Computed values

Calculations on a Zn atom (bonded to 4 O; to 5 O without the defect; 2.65 Å from the defect) at interstitial H (charge -1; as a hydroxyl; nearest metals Zn at 2.5 Å, Zn at 2.6 Å, Zn at 2.6 Å, In at 2.7 Å and In at 2.7 Å) in indium zinc oxide (amorphous, 1 In per 2 Zn) with HSE06 on r2SCAN geometries (remark: such values missed their lab check; a learned potential made the glass; it may ionize in a larger cell; metals trap two of the electrons, and in HSE06 such forms are almost never as stable as charge +1; includes a lasting rearrangement of the glass) yield a quadrupole coupling C_Q of ⁶⁷Zn of 20.7 MHz. Calculations on a Zn atom (bonded to 4 O; 3.26 Å from the defect) at an O vacancy holding two H (charge 0; as two H on metals; the missing O was bonded to 4 Zn; nearest metals Zn at 1.6 Å, Zn at 2.1 Å, Zn at 2.1 Å, Zn at 2.7 Å and Zn at 3.5 Å) in gallium zinc oxide (amorphous, 1 Ga per 5 Zn) with HSE06 on r2SCAN geometries (remark: such values missed their lab check; a learned potential made the glass; includes a lasting rearrangement of the glass; the sign means little, as η is near 1) yield a quadrupole coupling C_Q of ⁶⁷Zn of -13.0 MHz.